DFT results

A two-dimensional (2D) nanosheet of Ni1 S2 (space group P2_1/c) (4 ML) was studied in HISS, where its conduction band minimum below the vacuum level equals 3.9 eV.

Within r²SCAN, an Ag1 F4 Sc1(110) slab (space group P2_1/c) (thickness t = 9.7 Å) is found to have a conduction band minimum below the vacuum level of 4.0 eV.